one-shot HSE06 on r²SCAN+rVV10 orbitals and geometries gives a free-standing (111) film of 5 cation layers cut from polar orthorhombic (Pca21) ZrO2 (polar axis c, with 2 H2O taken up on each face per 46 Å² cell) (remark: this method missed its lab check; it may have no barrier to the lower form; sensitive to the arrangement of H; only metastable; the k-mesh can miss a band edge) an ionization energy (IE) from the bulk VBM at the face with positive polarization charge of 7.27 eV and a depth of the bulk valence band maximum below the vacuum level of the negative polar face of 8.55 eV. r²SCAN+rVV10 gives initially bare RuAl(110), after adsorbing 4.0 N per nm² (1.00 nm² cell) (remark: from a provisional projection; r2SCAN+rVV10's magnetism here may be an artefact) a mean N-Ru ICOHP (added N bonded to 1 Al and 2 Ru) of -5.90 eV, a mean N-Ru bond order ICOBI (added N bonded to 1 Al and 2 Ru) of 0.92, a mean N-Al ICOHP (added N bonded to 1 Al and 2 Ru) of -5.35 eV and a mean N-Al bond order ICOBI (added N bonded to 1 Al and 2 Ru) of 0.60. rev-vdW-DF2 gives CH3C adsorbed on Al-terminated θ-CuAl2(001) a shortest C–Al bond length between adsorbate and surface of 2.00 Å, a C-C bond length of the adsorbed species of 1.53 Å and a C–H bond length in the adsorbate of 1.10 Å. ωB97M-V//ωB97X-D3(BJ) predicts that the gas-phase dissociation Nb(NtBu)Br2⁺ → Nb(NtBu)Br⁺ + Br (remark: not checked against measurements) has a 0 K dissociation energy of 3.43 eV. scalar-relativistic MP2 predicts that a two-atom system of uncharged Kr and Ru in free space (lowest state found, classical two-body scattering using the repulsive portion of V(R), COM collision energy) (remark: not checked against measurements; less sure, as one determinant describes the pair poorly) has a momentum-transport cross section for collisions at 100 eV of 4.65 Å², a momentum-transport cross section for collisions at 300 eV of 3.00 Å², a momentum-transport cross section for collisions at 1000 eV of 1.64 Å² and a momentum-transport cross section for collisions at 3000 eV of 0.857 Å². transition-state theory on optB88-vdW//r²SCAN+rVV10 gives hexanethiol adsorbed on bare (110) face of tungsten (10 Pa gas pressure, 1.13 nm² cell) (remark: not checked against measurements) a log₁₀ of the equilibrium fractional surface coverage of the undissociated molecule at 250 °C, reactions excluded of 0.0. PBE0-D3(BJ) on r²SCAN+rVV10 geometries predicts that one Ar atom in amorphous SiOC (9 at.% C, no H, modeled as Si42C10O64) (diffusion bottleneck of a single cell, in an Si9O9 ring, centered 2.46 Å from the closest atom of the guest-free glass, closest contact d(Ar–O) = 2.61 Å) (remark: not checked against measurements; the glass is a bond-switching model) has an overall permeation barrier along the optimal minimum-energy path (MEP) through the glass, referenced to the isolated gas species of 0.54 eV and a diffusion barrier (highest point on the lowest-barrier path through the glass, relative to the lowest-energy site) of 0.79 eV. r²SCAN + a Boltzmann size-effect model predicts that D022 Al3V (D0_22 structure, orientation-averaged, single crystal, diffuse surface scattering (p = 0)) (remark: not checked against measurements; its bulk resistivity comes from a calculation that missed its lab check) has a resistivity of a 5 nm wide square wire at 295 K of 248 μΩ·cm, a resistivity of a 10 nm wide square wire at 295 K of 148 μΩ·cm, a resistivity of a 20 nm wide square wire at 295 K of 94.8 μΩ·cm and a resistivity of a 50 nm wide square wire at 295 K of 59.6 μΩ·cm. DFT (r2SCAN) gives a Zn atom (with a share of the trapped electrons; neighbours O at 1.98, 2.00 and 2.12 Å; nearest metal Zn at 2.74 Å; 4.29 Å from the defect) at interstitial H (charge -1; as a hydroxyl; nearest metals Zn at 2.4 Å, Zn at 2.4 Å, Zn at 2.5 Å, Ga at 2.8 Å and In at 3.0 Å) in amorphous In-Ga-Zn oxide (In:Ga:Zn = 1:1:2) (remark: such values missed their lab check; a learned potential made the glass; it may ionize in a larger cell; metals trap two of the electrons, and in HSE06 such forms are almost never as stable as charge +1) a zinc-67 quadrupolar coupling C_Q of 11.3 MHz and a ηQ of 0.76. scalar-relativistic r²SCAN gives a two-atom system of uncharged V and Zr in free space (most stable electronic state found, plus sign indicates excess positive charge on the Zr side) a dipole moment at a separation of 0.25 Å of 2.46 D, a dipole moment at a separation of 0.3 Å of 2.39 D, a dipole moment at a separation of 0.35 Å of 1.75 D, a dipole moment at a separation of 0.4 Å of 0.84 D, a dipole moment at a separation of 0.45 Å of 1.39 D and a dipole moment at a separation of 0.5 Å of -1.92 D. DFT (r2SCAN) predicts that Ca on Sn's site in Zn2SnO4 (P4122) has a net atomic charge of Ca from Bader analysis, defect charge state -1 of 1.55 e and a net atomic charge of Ca from Bader analysis, defect charge state -2 of 1.54 e. DFT (r2SCAN) predicts that a Zn atom (bonded to 4 O; 2.58 Å from the defect) at interstitial H (charge -1; as a hydroxyl; nearest metals Zn at 2.4 Å, Ga at 2.5 Å, Zn at 2.6 Å, Ga at 2.7 Å and Zn at 2.7 Å) in amorphous In-Ga-Zn oxide (In:Ga:Zn = 1:2:1) (remark: not checked against measurements; a learned potential made the glass; it may ionize in a larger cell; metals trap two of the electrons, and in HSE06 such forms are almost never as stable as charge +1; without the cell's charged background, about 0.2 eV higher per unit of positive charge; with the core hole its sign may differ) has an initial-state Zn 1s core-level shift (CLS) from the mean Zn binding energy in the defect-free film of 0.54 eV and a Zn 1s binding energy shift without final-state effects, relative to the same atom in the absence of the defect of 0.10 eV. scalar-relativistic PBE0 gives a two-atom system of uncharged Be and Os in free space (lowest state found, classical two-body scattering using the repulsive portion of V(R), COM collision energy) (remark: not checked against measurements) a momentum-transport cross section for collisions at 100 eV of 2.34 Å², a momentum-transport cross section for collisions at 300 eV of 1.33 Å², a momentum-transport cross section for collisions at 1000 eV of 0.629 Å² and a momentum-transport cross section for collisions at 3000 eV of 0.279 Å². ωB97X-D3(BJ) predicts that gaseous NiCpF⁺ (doublet, cation of: (cyclopentadienyl)fluoronickel) has a shortest centre–ligand Ni–C bond distance of 2.082 Å, a center-to-ligand d_max(Ni–C) of 2.157 Å, a Ni–F distance of 1.707 Å and a cyclopentadienyl–nickel–fluorine angle of 148 degrees. harmonic transition-state theory on optB88-vdW//rev-vdW-DF2 gives the dissociation of adsorbed AlF2 into adsorbed AlF and F on Ir(111) (remark: the same calculation in rev-vdW-DF2 missed its lab check on barriers) a decadic logarithm of the forward rate coefficient in s⁻¹ at 200 °C of -1.3, a decadic logarithm of the forward rate coefficient in s⁻¹ at 300 °C of 1.1, a decadic logarithm of the forward rate coefficient in s⁻¹ at 400 °C of 2.8 and a base-10 logarithm of the per-site reverse rate constant in s⁻¹ at 300 °C and unit coverages of 10.9. rev-vdW-DF2 gives the reaction Ru(PhEt)(chd)* → Ru(cyclo[CH2CHCHCHCHCH])(PhEt)* + H* on Ru(0001) precovered with 7.5 O per nm² (1.59 nm² cell, PhEt: ethylbenzene, chd: 1,3-cyclohexadiene) (remark: this method missed its lab check on clean surfaces' barriers) a forward barrier Ea,fwd, referenced to the adsorbed reactant of 0.45 eV and a transition-state destabilisation relative to the clean surface, both energies referenced to the gas (positive = less stable) of -0.31 eV. DFT (r2SCAN) gives an O atom (bonded to 4 Zn; 3.37 Å from the defect) at interstitial H (charge -1; as a hydroxyl; nearest metals Zn at 2.5 Å, Zn at 2.5 Å, Zn at 2.5 Å, Zn at 2.6 Å and Zn at 3.1 Å) in non-crystalline In–Ga–Zn oxide with [In]:[Ga]:[Zn] = 1:1:4 (remark: such values missed their lab check; a learned potential made the glass; metals trap two of the electrons, and in HSE06 such forms are almost never as stable as charge +1; the sign means little, as η is near 1) a ¹⁷O quadrupolar coupling constant C_Q of 2.34 MHz and a ηQ of 0.92. transition-state theory on r²SCAN+rVV10 gives the etch step (*Si)2(*SiF)SnF + HF(g) → (*Si)(*SiF)SnF2 + *SiH (HF breaking the Sn-Si back bond; Sn in place of the reacting Si atom) on F-terminated Si(100)-(2×1) (one F per dimer atom) (1.18 nm² surface cell) (remark: this method missed its lab check on barriers) a log base 10 of the number of barrier crossings per second per open site from the gas at 250 °C and 1 Torr of -5.4, a log base 10 of the number of barrier crossings per second per open site from the gas at 600 °C and 1 Torr of -2.0, a log₁₀ of the surface reaction rate constant k (s⁻¹) from the adsorbed state at 25 °C of -12.2, a log₁₀ of the surface reaction rate constant k (s⁻¹) from the adsorbed state at 250 °C of -1.4 and a log₁₀ of the surface reaction rate constant k (s⁻¹) from the adsorbed state at 600 °C of 4.4. DFT (r2SCAN) predicts that the v_Au-Co_Au associate in fcc Au (in the energetically most favorable arrangement on its migration route) (remark: a rival form or path lies close; the same calculation in PBEsol missed its lab check) has an algebraically smallest eigenvalue of Pij, the elastic dipole tensor (positive if the crystal expands) of -11.8 eV, a P2, elastic dipole tensor eigenvalue with P1 ≤ P2 ≤ P3 (positive for expansion) of -11.6 eV and a largest principal value of the elastic dipole tensor (positive for lattice expansion) of -11.6 eV. r²SCAN ΔSCF on r²SCAN+rVV10 geometries predicts that a surface Hf atom (bonded to 5 O and N, and to Br of the adsorbate; 1.2 Å below the adsorbate-free surface's top heavy atom) beside reacted HBr (split into Br (on Hf) and H (on O)) on aminated m-HfO2(001) surface with bridging NH2 and bridging OH coverages of 3.8 and 3.8 nm⁻², respectively (areal coverage of 0.95 per square nanometer) (remark: its lab check passed, but had no case like this; the surface is metastable, as it has a lower form; other products may be lower; less sure for a transition metal in a compound) has a ΔEB(Hf 4f7/2) relative to the substrate line of -0.20 eV, an initial-state contribution to the substrate-referenced hafnium 4f7/2 binding-energy shift of -0.28 eV and a Hf 4f7/2 XPS shift due to final-state effects, measured from the substrate's own peak of 0.08 eV. r²SCAN+rVV10 predicts that a 6-atom Ni cluster on Cu(100) (lowest flat-lying form) has a minimum intra-cluster Ni-Ni bond length of 2.29 Å, a shortest adsorbate–Cu(surface) distance of 2.39 Å, a net atomic charge summed over the cluster, Bader method of -0.16 e, a net Hirshfeld spin moment of the cluster of 4.9 Bohr magnetons and an adhesion energy of the cluster to the support, without cluster relaxation energy (positive = attractive) of 13.08 eV. B2GP-PLYP-D3(BJ)//ωB97X-D3(BJ) gives the gas-phase EI fragmentation GeCl(NH2) + e⁻ → [Ge(NH2)]⁺ + Cl + 2e⁻ (remark: not checked against measurements) a thermochemical threshold at 0 K of 10.96 eV. DFT (r2SCAN) gives the 18 In atoms in amorphous oxide of In and Zn in the atomic ratio 1:3 (defect-free, melt-quenched sample 4) (remark: not checked against measurements; a learned potential made the glass) a SD over atoms of the In 1s chemical shift (initial state) of 0.18 eV, a minimum initial-state In 1s binding energy shift relative to the mean of -0.28 eV and a max. initial-state In 1s BE shift (vs. the mean of these In atoms) of 0.33 eV. r²SCAN+rVV10 gives the reaction Ru(tmm)(CO)3 → C7H5O3Ru* + H* (by C-H scission; Ru(tmm)(CO)3 = tricarbonyl(trimethylenemethane)ruthenium) on disordered RuO2 on Ru(0001) with an OH density of 3.8 nm⁻² (ruthenium native-oxide model) (1.57 nm² supercell) (remark: this method missed its lab check on barriers; includes a change of the surface's moments; one patch of a glass that a learned potential made; the adsorbed molecule has a nearly broken bond) an activation barrier relative to the adsorbed state of 1.45 eV. transition-state theory on r²SCAN+rVV10 gives the reaction O-H* + Ru(acac)2(CO)2 → O-Ru(acac)(CO)2* + Hacac (Ru(acac)2(CO)2 = bis(acetylacetonato)dicarbonylruthenium) at a full inhibitor layer of acetic acid (bound by AcOH + OH* → C2H3O2* + H2O; 3.4 per nm²) on amorphous SiO2 with 4.1×10¹⁴ OH/cm² (10 Pa gas pressure, 1.45 nm² cell) (remark: not checked against measurements; crowded by its periodic images; from a constrained structure, not a true saddle; one patch of a glass that a learned potential made; other bonds change too; the slab has a lower form; with estimated vibrations) a log10 of the prefactor of the reaction from the adsorbed state in s⁻¹ at 250 °C of 10.7 and a lg(k/s⁻¹) for the reaction starting from the adsorbed state, 250 °C of -10.5. DFT (r2SCAN) gives N on O's site in amorphous In-Ga oxide (In:Ga = 1:2) (at an O site originally bonded to Ga at 1.82 Å, In at 2.10 Å, In at 2.21 Å, Fermi level at the conduction band minimum, against ½N2 and ½O2) (remark: a learned potential made the glass; not checked against measurements, and a related check on crystals missed; a single hole may be bound too weakly; one site in one model) a ΔEf (charge 0) of 4.51 eV. hybrid DFT (HSE06) predicts that the O_i-H_i associate in InGaZnO4 (P2/m) (no cation disorder, net spin moment per supercell 1 μB in charge state 0 and 0 μB in charge state -1) (remark: one charge is never the lowest (negative U); such barriers missed their lab check, and real ones can be far lower) has a classical thermal barrier for electron capture from the 1D configuration-coordinate model, starting charge state 0 of 0.00 eV, a Marcus-theory energy barrier to electron capture, initial charge 0 of 0.02 eV, a classical barrier to hole trapping by the defect in charge state -1, from configuration-coordinate curves of 0.13 eV and a Marcus activation energy for hole capture by the defect in charge state -1 of 0.00 eV. r²SCAN+rVV10 predicts that W2 cluster adsorbed on clean GaN(10-10) (most stable horizontal arrangement) has a minimum intra-cluster W-W bond length of 2.26 Å, a shortest adsorbate–N(surface) distance of 1.99 Å, a net atomic charge summed over the cluster, Bader method of 0.89 e, a net Hirshfeld spin moment of the cluster of 0.0 Bohr magnetons and an adhesion energy of the cluster to the support, without cluster relaxation energy (positive = attractive) of 6.33 eV. ωB97M-V//ωB97X-D3(BJ) gives gaseous BiH3 (name: bismuth trihydride) a Bi 6p character of the orbital vacated on vertical ionization of 62 %, a H 1s character of the orbital vacated on vertical ionization of 23 %, a Bi 6s character of the orbital vacated on vertical ionization of 14 % and an RMS radius of the vertically ionized orbital of 1.7 Å. DFT (LDA) predicts that P21/c-phase HfO2 with an uncompensated oxygen-vacancy concentration of 1.56% of oxygen sites (Hf32O63 supercell in its lowest-energy orientation, clamped to the 0% biaxially strained (111) plane of the polar phase) (remark: not checked against measurements; the monoclinic phase is strongly distorted) has a pseudocubic short-axis length of 5.009 Å, a second-longest pseudocubic lattice parameter of 5.122 Å and a length of the longest pseudocubic cell edge of 5.327 Å. r²SCAN+rVV10//rev-vdW-DF2 gives the reaction Si2H6* → 2 SiH3* on Si-terminated C54-TiSi2(111) precovered with 3.7 N(CH3)2 per nm² (surface cell area 1.36 nm²) (remark: the same calculation in rev-vdW-DF2 missed its lab check on clean surfaces' barriers; an adsorbed state may be short-lived; it may split as it lands; the layer rearranges into a higher form than its reference, and a lower one may exist) a forward barrier Ea,fwd, referenced to the adsorbed reactant of 0.75 eV. hybrid DFT (HSE06) gives a Si dangling bond (backed by two Ge and one Si) with B in place of the Si near the interface of HfO2/SiO2 on Si0.75Ge0.25(001) strained to Si (0.6 Å into Si0.75Ge0.25 from interface 4, bottom Si0.75Ge0.25 (001) face / SiO2) (remark: one site in one model) a net magnetic moment (spin only) in charge state -1 of 1 Bohr magnetons, a nearest-neighbour distance of the B atom (B–Si), q = -1 of 2.015 Å, an atomic charge of B in the intrinsic atomic orbital basis, charge state -1 of -0.67 e and a highest Hirshfeld atomic spin density, on B, q = -1 of 0.43 Bohr magnetons.